crystal; case; functional; remark; greatest distance moved by a host atom under the combined influence of the cell's F atoms [Å]; E_strain of the host lattice (whole cell, due to all F atoms) [eV]
atomic fluorine occupying a subsurface interstice of cobalt/silicon-terminated CoSi2(110); weakest-bound of 8 F_ads per cell (9.9 nm⁻²) taken to its lowest-energy site with depth between 2.15 and 4.3 Å, the rest remaining F_ads; rev-vdW-DF2; "the layer reconstructs the surface, and other reconstructions may be lower; a host atom moved far off its site"; 1.38; 4.78